rev-vdW-DF2 gives Cu2Te3Zr (P2_1/m, no. 11) a mean distance from the Zr site to its 10 nearest neighbours of 2.946 Å.

DFT (r2SCAN) gives Hf2Ni2Si6WZr (Cm, no. 8) a mean distance from the Zr site to its 10 nearest neighbours of 2.687 Å.